Computed values

formula  symmetry  system  theory  result
MoPN  P3m1, no. 156  temperature: 300  r²SCAN  LTC in the direction of easiest heat flow at 300 K from the phonon Boltzmann equation at the r2SCAN level 114.47 W m-1 K-1; direction-averaged phonon thermal conductivity of the isotopically pure crystal at 300 K from the Boltzmann transport equation with r2SCAN 113.33 W m-1 K-1; four-phonon scattering fraction for heat-carrying modes at 300 K from the Boltzmann transport equation with r2SCAN 1 %; phonon mean free path at 50% cumulative lattice thermal conductivity at 300 K (BTE, r2SCAN) 155.9 nm
CsGeIBr2  P31, no. 144  -  r2SCAN+rVV10  formation energy per atom -1.13 eV atom⁻¹